DFT results

formula  symmetry  functional  effective mass of electrons [m_0]
ordered Mg₀.₂₅Cd₀.₅Zn₀.₂₅O  Pmm2, No. 25  r²SCAN+D3(BJ)  0.19
orthorhombic ZnGeN₂  Pna2₁, No. 33  PBEsol+D3(BJ)  0.18